First-principles data

Formula; Symmetry; Case; Theory; 4-phonon to total scattering rate ratio τ_4ph⁻¹/τ_tot⁻¹ for heat-carrying modes (phonon BTE, r2SCAN+U, 300 K) [%]; Phonon mean free path at 50% cumulative lattice thermal conductivity at 300 K (BTE, r2SCAN+U) [nm]; r2SCAN+U lattice thermal conductivity at 300 K for a grain size of 50 nm, normalized to the bulk value [%]
CdMn3In8O16; P-4m2; temperature: 300, grain: 50; r2SCAN+U; 3.7; 224.5; 30